Computed values

Li12AgPa3Se16 (space group C2)
functional: r2SCAN
heat of formation: -1.3 eV/atom

Pd48BeP15 (space group Cm)
functional: r2SCAN
heat of formation: -0.5 eV/atom

zb-CrAs
functional: r2SCAN
heat of formation: 0.0 eV/atom

TiRe3 (space group Immm)
functional: r2SCAN
heat of formation: -0.3 eV/atom

Na2Au4Zn3 (space group Cmcm)
functional: r2SCAN
heat of formation: -0.3 eV/atom

HfSnO4 (space group P2/c)
functional: r2SCAN
heat of formation: -2.8 eV/atom

YPdGa2 (space group Cmcm)
functional: r2SCAN
heat of formation: -0.9 eV/atom

YAl (space group Pm-3m)
functional: PBEsol
heat of formation: -0.4 eV/atom

Nb5Ga (space group Cmmm)
functional: r2SCAN
heat of formation: -0.1 eV/atom

HfGaGe (space group Cmcm)
functional: r2SCAN
heat of formation: -0.5 eV/atom

Ba8Ta7O24 (space group P3m1)
functional: r2SCAN
heat of formation: -3.2 eV/atom

Zn4Te3Se (space group P-43m)
functional: r2SCAN+rVV10
heat of formation: -0.6 eV/atom

ZrCu6Si2 (space group P-3m1)
functional: r2SCAN
heat of formation: -0.3 eV/atom

MnSb2Se4 (space group R-3m)
functional: r2SCAN+rVV10
heat of formation: -0.4 eV/atom

Al16C8SeS7 (space group I-4)
functional: r2SCANh
heat of formation: -0.7 eV/atom

ErIrSn (space group P-62m)
functional: r2SCAN
heat of formation: -0.9 eV/atom

TiTaSbO6 (space group Cc)
functional: HSE06
heat of formation: -2.6 eV/atom

Zr2N2S (space group P63/mmc)
functional: r2SCAN
heat of formation: -2.0 eV/atom

VW12Mo11O48 (space group Cmmm)
functional: r2SCAN+U
heat of formation: -2.1 eV/atom

LiSiF5 (space group C2/c)
functional: r2SCAN+rVV10
heat of formation: -3.4 eV/atom

Nd2Co3Al9 (space group Cmcm)
functional: r2SCAN
heat of formation: -0.5 eV/atom

Ca12V7TcO32 (space group P1)
functional: r2SCAN
heat of formation: -3.0 eV/atom

CaSb2F12 (space group P-1)
functional: HSE06+D3
heat of formation: -2.7 eV/atom

PrFeSi (space group P4/nmm)
functional: r2SCAN
heat of formation: -0.5 eV/atom

LuSF (space group R-3m)
functional: r2SCAN
heat of formation: -3.2 eV/atom

CaV3O8 (space group C2/m)
functional: r2SCAN+U
heat of formation: -2.6 eV/atom

ScTaB3 (space group Cmcm)
functional: r2SCAN
heat of formation: -0.9 eV/atom

TiCoRuAl (space group F-43m)
functional: r2SCAN
heat of formation: -0.7 eV/atom

ZrCl (space group R-3m)
functional: r2SCAN+D4
heat of formation: -1.6 eV/atom
measured: formation enthalpy = -63 kcal/mol, or -1.37 eV/atom (single crystal, 298.15 K)

WPd3 (space group Pmmm)
functional: r2SCAN
heat of formation: 0.0 eV/atom

Sc2AlSi2 (space group P4/mbm), ISPIN = 1
functional: r2SCAN+rVV10
heat of formation: -0.8 eV/atom

chalcopyrite BeSnAs2 (space group I-42d)
functional: optB86b-vdW
heat of formation: -0.2 eV/atom